formula & symmetry & functional & cell volume per atom [Å3/atom] \\
\hline
HS$_{2}$Ta & No. 190 & r2SCAN+rVV10 & 16 \\
La$_{3}$RhTe$_{2}$ & No. 139 & r2SCAN+rVV10 & 32 \\